formula	theory	N-H bond length within the adsorbate [Å]	longest Mo-O bond length within the adsorbate [Å]	O-H bond length within the adsorbate [Å]
MoO(NH)(OH)Cl bound to the (001) face of β-Mo₂N terminated by both molybdenum and nitrogen	rev-vdW-DF2	1.02	2.10	0.98